Computed values

Crystal; Space group; System; Functional; Remark; Substitution energy [eV]
Ba2NiSbO6; No. 225; Sn_{Sb} defect, site fraction 1/4; GGA-PBEsol; -; 0.40
AuCu4Zn4; No. 139; Ag_{Zn} defect, site fraction 1/12; HSE; doubtful; 0.33
ZrTi2TaN4; No. 10; substitutional vanadium on the tantalum site, site fraction 1/4; GGA-PBEsol; -; 0.13
TiNbCo5Al; P4/mmm; V substituting for Ti, 1 in 4; GGA-PBEsol; -; 0.72
ordered In0.75Al0.25As; No. 8; Ti_{Al} defect (site 2 of 2), site fraction 1/6; BEEF-vdW; doubtful: it includes the strain energy of another functional's geometry; 0.52
InSiTe3; P-31m; Li substituting for In, 1 in 6; rev-vdW-DF2; doubtful; -0.01
kesterite-type CZGeS; -; Pb_{Cu} defect (site 1 of 2), site fraction 1/8; GAM; -; 1.98
Pt2Pd4B; No. 70; Fe_{Pd} defect, site fraction 1/16; r²SCAN; -; -0.17